- TlKMg2Cs2Te4 in Cm, #8: HSE06 theoretical energy band gap 2.3 eV
- Zn2Sb2O7 in C2/m, #12, uniaxially strained by +1.2% along [001]: r2SCAN theoretical energy band gap 2.1 eV
- C14H12F4I2N2 in P21/c, #14: r²SCAN+D3(BJ) theoretical energy band gap 3.5 eV
- CuCoSnSe4 in Imma, +1% biaxial strain in the (001) plane: HSEsol theoretical energy band gap 0.7 eV
- Ga2CuPS2 in I-4m2, #119, uniaxially strained by +3% along [001]: revTPSS theoretical energy band gap 0.6 eV
- Ni3PtCo2Fe4 in Amm2, #38, pressure: 12 GPa: vdW-DF2 theoretical energy band gap 0.0 eV
- Al2CuCoAg2Ti2 in P-4m2, #115: PBEsol+SOC theoretical energy band gap 0.0 eV
- InAuSc in P-62m, #189: HSE12s theoretical energy band gap 0.0 eV